First-principles data

Formula & Space group & System & Functional & Fermi velocity averaged over the Fermi surface [×10⁵ m/s] \\
\hline
barium monosilicide (BaSi) & Cmcm & at the r2SCAN equilibrium geometry, lattice constants ordered c < a < b & r2SCAN + SOC & 4.41 \\